Simulation summary

## bare Cu(111) surface, N atom (bonded to 2 C and Ge; N-C 1.47 to 1.48 Å, N-Ge 1.89 Å) of intact adsorbed Ge(NMe2)4, adsorbed at a surface density of 1.14 × 10¹⁴ per cm²
r2SCAN ΔSCF on r2SCAN+rVV10 geometries results
remark: not checked against measurements; the hole is probably overscreened in this small cell
core-level N 1s binding-energy shift (relative to N bonded to 2 C and Ge in gaseous Ge(NMe2)4, after adding the adsorbate-free surface's work function): 0.53 eV
final-state (screening) part of the N 1s shift (relative to N bonded to 2 C and Ge in gaseous Ge(NMe2)4, after adding the adsorbate-free surface's work function): -2.09 eV

## hydroxylated (-111) surface of monoclinic HfO2 with 2.3 terminal and 2.3 bridging OH groups per nm², N atom (in C7H12NOZr; bonded to 2 C and Zr, and to Hf of the surface) of the adsorbed product of the step O-Zr(C5H5)(NMe2)2* + H2O → O-Zr(C5H5)(NMe2)(OH)* + HNMe2 (earlier: ZrCp(NMe2)3 binds at O-H and loses NMe2 as HNMe2), adsorbed at a surface density of 0.76 × 10¹⁴ per cm²
HSE06 ΔSCF on r2SCAN+rVV10 geometries results
remark: not checked against measurements; the product may have lower forms
N 1s core-level binding-energy shift relative to N bonded to 2 C and Zr in gaseous ZrCp(NMe2)3, averaged over 3 such atoms: 0.36 eV

## SiO2/Si3N4 interface, N atom (bonded to 3 Si at 1.85 to 1.87 Å and 1 Se at 1.93 Å; bonded to the added Se; 3.4 Å into the amorphous Si3N4 from the interface) at an N dangling bond (backed by two Si) with Se in place of the N (charge +2; 5.3 Å into the amorphous Si3N4 from the interface) in a stack
HSE06 ΔSCF results
remark: atoms' shifts narrowly missed their lab check; one small model of the interface
core-level shift (CLS) of N 1s from its mean binding energy inside the pristine (defect-free) amorphous Si3N4: 2.41 eV

## bare AlN(10-10) surface, surface N atom (bonded to 3 Al, and to Hf of the adsorbate; 0.1 Å above the adsorbate-free surface's top heavy atom) beside adsorbed HfCp(NMe2)3 (with a ligand detached from its metal), adsorbed at a surface density of 0.59 × 10¹⁴ per cm²
PBEsol ΔSCF on r2SCAN+rVV10 geometries results
remark: its lab check passed, but had no case like this; partly dissociated, with a bond stretched by over 18%; at best metastable, as a reacted form is lower
ΔE_B(N 1s) relative to the substrate line: -0.29 eV

## c-BN, silicon substituting for boron next to silicon substituting for boron (Si_B–Si_B), charge 0, atom: N with 2 B at 1.48 Å and 2 Si at 1.74 Å, 1.7 Å from the defect
HSE06 ΔSCF on r2SCAN geometries results
remark: such values missed their lab check
N 1s core-level binding energy shift from the defect-free crystal: -1.04 eV

## bare Co(0001) surface, N atom (bonded to 3 C, and to Co of the surface) of intact adsorbed NMe3, adsorbed at a surface density of 1.19 × 10¹⁴ per cm²
r2SCAN ΔSCF on r2SCAN+rVV10 geometries results
remark: not checked against measurements
core-level N 1s binding-energy shift (relative to N bonded to 3 C in gaseous NMe3, after adding the adsorbate-free surface's work function): 0.20 eV
initial-state part of the N 1s shift (relative to N bonded to 3 C in gaseous NMe3, after adding the adsorbate-free surface's work function): 2.77 eV
final-state (screening) part of the N 1s shift (relative to N bonded to 3 C in gaseous NMe3, after adding the adsorbate-free surface's work function): -2.57 eV

## SiO2(101) (α-cristobalite, 4.9 OCH3 nm⁻²), N atom (in NH2; bonded to 2 H, and to C of the surface; accepting an H bond from O, donating an H bond to O) of reacted NH3 (split into CH5N (with CH3 from the slab, with no bond to the surface) and H (on O)), adsorbed at a surface density of 0.61 × 10¹⁴ per cm²
PBEsol ΔSCF on r2SCAN+rVV10 geometries results
remark: not checked against measurements; other products may be lower
shift in N 1s core ionisation energy relative to nitrogen attached to 3 H in NH3 gas: -1.08 eV

## wurtzite GaN [P63mc, no. 186], magnesium substituting for gallium next to indium substituting for gallium (Mg_Ga–In_Ga), charge -1, atom: N with 2 Ga at 1.89 Å, 1 Mg at 2.02 Å and 1 In at 2.08 Å, 2.0 Å from the defect
r2SCAN ΔSCF results
remark: such values missed their lab check
N 1s core-level binding energy shift from the defect-free crystal: -1.19 eV
N 1s BE shift due to initial-state effects, relative to the perfect lattice: -1.25 eV
screening contribution to the N 1s binding-energy shift with respect to the pristine crystal: 0.06 eV

## bare, unpassivated (001) surface of the C54 polymorph of TiSi2, N atom (bonded to 2 C and Ta; N-C 1.43 to 1.45 Å, N-Ta 2.04 Å; one of 4 alike) of intact adsorbed Ta(NMe2)5, adsorbed at a surface density of 0.64 × 10¹⁴ per cm²
r2SCAN ΔSCF on r2SCAN+rVV10 geometries results
remark: not checked against measurements; the thin slab distorts; the surface is metastable, as it has a lower form; at best metastable, as a reacted form is lower; the hole is probably overscreened in this small cell
core-level N 1s binding-energy shift (relative to N bonded to 2 C and Ta in gaseous Ta(NMe2)5, a mean over 4 such atoms, after adding the adsorbate-free surface's work function): -0.47 eV
final-state (screening) part of the N 1s shift (relative to N bonded to 2 C and Ta in gaseous Ta(NMe2)5, a mean over 4 such atoms, after adding the adsorbate-free surface's work function): -1.45 eV

## hydroxylated anatase TiO2(001), with 4.7 terminal OH per nm², N atom (in C8H25N4Ti; bonded to 2 C and Ti; accepting an H bond from O; one of 3 alike) of reacted Ti(NMe2)4 (turned into C8H25N4Ti (with H from the slab, on O)), coverage 0.78 per nm²
r2SCAN ΔSCF on r2SCAN+rVV10 geometries results
remark: not checked against measurements; the real surface's full reconstruction is left out; other products may be lower
N 1s BE shift (ref. N bonded to 2 C and Ti in TDMAT gas): 0.66 eV
initial-state part of the N 1s shift (relative to N bonded to 2 C and Ti in gaseous Ti(NMe2)4): 1.71 eV
final-state (screening) part of the N 1s shift (relative to N bonded to 2 C and Ti in gaseous Ti(NMe2)4): -1.05 eV

## Si3N4/GaN (polar faces), N atom (bonded to 2 Si at 1.73 to 1.75 Å and 1 Ga at 1.94 Å; 0.0 Å from the defect's centre; 1.2 Å into the amorphous Si3N4 from the interface at the Ga face (0001) of GaN) at an N dangling bond (backed by two Si and one Ga) (charge -1; 1.2 Å into the amorphous Si3N4 from the interface at the Ga face (0001) of GaN) in a stack
HSE06 ΔSCF results
remark: atoms' shifts narrowly missed their lab check; one small model of the interface; includes this model's interface dipole
N 1s BE shift (reference: mean line position inside defect-free GaN): -1.05 eV

## bare W(110) surface, N atom (in NH2; bonded to 2 H, and to 2 W of the surface) of the adsorbed product of the step NH3 → NH2* + H* (NH3 dissociates at a bond to H), adsorbed at a surface density of 0.88 × 10¹⁴ per cm²
PBEsol ΔSCF on r2SCAN+rVV10 geometries results
remark: not checked against measurements; the product may have lower forms
XPS chemical shift of N 1s vs. N bonded to 3 H in NH3(g) (adsorbate-free surface work function added): -2.26 eV

## amorphous Al2O3 surface at a coverage of 7.2 OH per nm², N atom (bonded to 2 C and Zr; one of 3 alike) of intact adsorbed Zr(NMe2)4, adsorbed at a surface density of 0.45 × 10¹⁴ per cm²
HSE06 ΔSCF on r2SCAN+rVV10 geometries results
remark: not checked against measurements; one small patch, and a learned potential made the glass; the surface is metastable, as it has a lower form; at best metastable, as a reacted form is lower
N 1s core-level shift relative to N bonded to 2 C and Zr in gas-phase Zr(NMe2)4: 0.06 eV

## OH/NH-terminated β-Si3N4(0001) with 6.0 OH nm⁻² and 6.0 NH nm⁻², N atom (in C8H25N4Zr; bonded to H, 2 C and Zr) of reacted Zr(NMe2)4 (turned into C8H25N4Zr (with H from the slab, on O)), adsorbed at a surface density of 0.67 × 10¹⁴ per cm²
r2SCAN ΔSCF on r2SCAN+rVV10 geometries results
remark: not checked against measurements; the surface is metastable, as it has a lower form; other products may be lower
N 1s core-level shift relative to N bonded to 2 C and Zr in gas-phase Zr(NMe2)4: 3.00 eV
initial-state N 1s binding-energy shift vs. N bound to 2 C and Zr in Zr(NMe2)4(g): 3.27 eV
final-state (screening) part of the N 1s shift relative to N bonded to 2 C and Zr in gaseous Zr(NMe2)4: -0.27 eV

## bare Pt(111), N atom (bonded to 2 C and Hf, and to Pt of the surface; one of 3 alike) of intact adsorbed HfCp(NMe2)3, coverage 0.94 per nm²
PBEsol ΔSCF on r2SCAN+rVV10 geometries results
remark: not checked against measurements
core-level N 1s binding-energy shift (relative to N bonded to 2 C and Hf in gaseous HfCp(NMe2)3, a mean over 3 such atoms, after adding the adsorbate-free surface's work function): 1.68 eV

## bare β-Ga2O3 (010) surface, N atom (in H8NSi3; bonded to 3 Si, and to Ga of the surface) of reacted trisilylamine (split into H8NSi3 (on Ga and O) and H (on Ga)), adsorbed at a surface density of 0.73 × 10¹⁴ per cm²
PBEsol ΔSCF on r2SCAN+rVV10 geometries results
remark: not checked against measurements; the surface is metastable, as it has a lower form; other products may be lower
shift in N 1s core ionisation energy relative to nitrogen attached to 3 Si in SiH3(NSi2H6) gas: 1.02 eV

## Si0.5Ge0.5(100)-(2×1):H with one H per dimer atom, N atom (in C9H17N2Zr; bonded to 2 C and Zr; one of 2 alike) of the adsorbed product of the step Si-H* + ZrCp(NMe2)3 → Si-Zr(C5H5)(NMe2)2* + HNMe2, adsorbed at a surface density of 0.82 × 10¹⁴ per cm²
PBEsol ΔSCF on r2SCAN+rVV10 geometries results
remark: not checked against measurements; one random arrangement of the alloy; the product may have lower forms
N 1s core-level binding-energy shift relative to N bonded to 2 C and Zr in gaseous ZrCp(NMe2)3, averaged over 3 such atoms: -0.15 eV

## hydroxylated monoclinic ZrO2(001), with 7.5 bridging OH per nm², N atom (in C9H24N3Zr; bonded to 2 C and Zr, and to Zr of the surface) of the adsorbed product of the step O-H* + Zr(NEtMe)4 → O-Zr(NEtMe)3* + HNEtMe, coverage 0.93 per nm²
r2SCAN ΔSCF on r2SCAN+rVV10 geometries results
remark: not checked against measurements; the product may have lower forms
shift in nitrogen 1s binding energy from that of nitrogen bonded to 2 C and Zr in gaseous tetrakis(ethylmethylamino)zirconium: -0.07 eV
initial-state part of the N 1s shift (relative to N bonded to 2 C and Zr in gaseous Zr(NEtMe)4): 0.90 eV
final-state (screening) part of the N 1s shift (relative to N bonded to 2 C and Zr in gaseous Zr(NEtMe)4): -0.97 eV

## adsorbate-free Ge(100) with buckled Ge-Ge dimers in a p(2×2) arrangement, N atom (in C8H24N4Ta; bonded to 2 C and Ta, and to Ge of the surface) of the adsorbed product of the step Ta(NMe2)5 → Ta(NMe2)4* + NMe2*, adsorbed at a surface density of 0.78 × 10¹⁴ per cm²
PBEsol ΔSCF on r2SCAN+rVV10 geometries results
remark: not checked against measurements; the product may have lower forms
N 1s binding energy shift with respect to N bonded to 2 C and Ta in gaseous pentakis(dimethylamido)tantalum, average of 5 such atoms: 1.29 eV

## Mo(110), with half a layer of O in threefold hollows (2×1), N atom (bonded to 2 C and Hf; one of 2 alike) of intact adsorbed Hf(NEtMe)4, coverage 0.55 per nm²
r2SCAN ΔSCF on r2SCAN+rVV10 geometries results
remark: not checked against measurements; at best metastable, as a reacted form is lower
core-level N 1s binding-energy shift (relative to N bonded to 2 C and Hf in gaseous Hf(NEtMe)4, after adding the adsorbate-free surface's work function): -0.35 eV
initial-state part of the N 1s shift (relative to N bonded to 2 C and Hf in gaseous Hf(NEtMe)4, after adding the adsorbate-free surface's work function): 1.22 eV
final-state (screening) part of the N 1s shift (relative to N bonded to 2 C and Hf in gaseous Hf(NEtMe)4, after adding the adsorbate-free surface's work function): -1.57 eV

## hydroxylated wurtzite ZnO(0001), with 5.6 bridging OH per nm², N atom (in C4H12InN2; bonded to 2 C and In, and to Zn of the surface) of the adsorbed product of the step O-H* + In(NMe2)3 → O-In(NMe2)2* + HNMe2, coverage 0.92 per nm²
HSE06 ΔSCF on r2SCAN+rVV10 geometries results
remark: not checked against measurements; the slab has an unscreened polarization field; the product may have lower forms
core-level N 1s binding-energy shift (relative to N bonded to 2 C and In in gaseous In(NMe2)3): -1.95 eV

## 4H-SiC substrate with its polar faces covered by nitrided SiO2, N atom (bonded to 1 H at 1.03 Å and 3 Si at 1.87 to 1.96 Å; bonded to the added H; 0.9 Å into the 4H-SiC from the interface at the C face (000-1) of 4H-SiC) at interstitial H (charge +1; 0.1 Å into the amorphous SiO2 from the interface at the C face (000-1) of 4H-SiC) in a stack
r2SCAN ΔSCF on HSE06 geometries results
remark: atoms' shifts narrowly missed their lab check; one small model of the interface
ΔBE (N 1s, same atom, with defect minus without): 2.64 eV

## NiSi(010) (clean surface, Pnma indexing, b = shortest axis), N atom (bonded to 2 C and Si, and to Si of the surface) of intact adsorbed SiH3(NMe2), adsorbed at a surface density of 0.89 × 10¹⁴ per cm²
RPBE ΔSCF on r2SCAN+rVV10 geometries results
remark: not checked against measurements; the thin slab distorts; the surface is metastable, as it has a lower form
core-level N 1s binding-energy shift (relative to N bonded to 2 C and Si in gaseous SiH3(NMe2), after adding the adsorbate-free surface's work function): 0.30 eV